LDA (Quantum ESPRESSO, on a learned potential's structure) predicts that a Σ3(111) GB in pure Mo has a boundary energy of 2.049 J/m².

r2SCAN (VASP, on a learned potential's structure, coarse mesh) gives a Σ5(310) GB in Cu a boundary energy of 0.97 J/m².